Simulation summary

crystal & space group & system & theory & remark & defect formation energy [eV] \\
\hline
MnCu$_{2}$O$_{5}$ & C2/m, no. 12 & neutral point defect $\mathrm{V_{O}}$ (2-fold site), 32-atom cell, from the pure elements & r2SCAN+rVV10 & doubtful: it includes the strain energy of another functional's geometry & 2.0 \\
Ga$_{2}$Al$_{2}$P$_{3}$As & P3m1, no. 156 & neutral point defect $\mathrm{P_{Al}}$ (next to 4 P), 32-atom cell, from the pure elements & PBEsol & - & 2.6 \\
TiMoAl$_{4}$ & I$\bar{4}$m2, no. 119 & neutral point defect $\mathrm{V_{Al}}$ (next to 8 Al and 4 Ti), 48-atom cell, from the pure elements & r2SCAN+SOC & doubtful: it includes the strain energy of another functional's geometry & 1.8 \\
ZrRh$_{6}$Ge$_{4}$ & P$\bar{6}$m2, no. 187 & neutral point defect $\mathrm{Zr_{Ge}}$ (9-fold site), 33-atom cell, from the pure elements & PBEsol & - & 1.1 \\
Sc$_{6}$In$_{2}$N & Fm$\bar{3}$m, no. 225 & neutral point defect $\mathrm{In_{i}}$, 36-atom cell, from the pure elements & MACE-MPA-0 (machine-learned potential) & - & 2.6 \\
CrAl$_{8}$ & I4/mmm, no. 139 & neutral point defect $\mathrm{H_{i}}$, 27-atom cell, Cr-rich & MACE-MPA-0 (machine-learned potential) & - & 0.6 \\
CaRh$_{6}$Ge$_{3}$Sb & P$\bar{6}$m2, no. 187 & neutral point defect $\mathrm{V_{Rh}}$ (11-fold site), 33-atom cell, from the pure elements & r2SCAN & - & 1.6 \\
Li3TaSSe3 & R3m & neutral S vacancy, 32-atom cell, from the pure elements & r2SCAN & - & 4.4 \\
SnGe$_{2}$C & P$\bar{6}$m2, no. 187 & neutral point defect $\mathrm{V_{C}}$, 32-atom cell, from the pure elements & r2SCAN & - & -0.6 \\
ScNi$_{2}$Ga & Fm$\bar{3}$m, no. 225 & neutral point defect $\mathrm{Ni_{Sc}}$, 32-atom cell, from the pure elements & PBEsol & - & 1.5 \\
Pb$_{2}$CdSe$_{2}$Te & Immm, no. 71 & neutral point defect $\mathrm{Te_{Se}}$, 30-atom cell, from the pure elements & SG4 & doubtful: it includes the strain energy of another functional's geometry & 0.2 \\
Fe3Pt4PdNi4 & Pm & neutral Ni-on-Fe antisite (next to 5 Ni and 7 Pt), 24-atom cell, from the pure elements & HSE06 & doubtful: it includes the strain energy of another functional's geometry & 0.5 \\
Al$_{2}$TeSe$_{4}$ & I4/m, no. 87 & neutral point defect $\mathrm{Se_{Te}}$, 28-atom cell, from the pure elements & r2SCAN & - & 0.5 \\
Pd$_{3}$In$_{2}$S$_{2}$ & R$\bar{3}$m, no. 166 & neutral point defect $\mathrm{V_{S}}$, 28-atom cell, from the pure elements & r2SCAN & - & 2.0 \\
Ta$_{4}$NbW$_{11}$ & P$\bar{4}$m2, no. 115 & neutral point defect $\mathrm{V_{Ta}}$ (next to 8 W), 32-atom cell, from the pure elements & PBEsol & - & 4.7 \\
Ti$_{4}$NiAgAl$_{6}$ & Imm2, no. 44 & neutral point defect $\mathrm{V_{Al}}$ (site 3 of 6), 24-atom cell, from the pure elements & r2SCAN & - & 2.4 \\